OH-terminated a-Al$_2$O$_3$, reconstructed, with 5.4 Cl/nm² substituted for OH, recoil ejection of AlCl from the surface, kick along the outward normal to the group fragment of 1 Al and 1 Cl as a whole with ligands that it shared with its neighbours, which has 3 Al-O and 1 Cl-Al bonds to the surface and whose Al lies 3.80 Å below the highest atom, 1.11 nm² cell at 0 K, one trajectory after a recoil of 28.84 eV by r2SCAN molecular dynamics (remark: a learned potential made the glass) → force pulling the fragment of 1 Al and 1 Cl back (at 103.03 fs) 0.36 eV/Å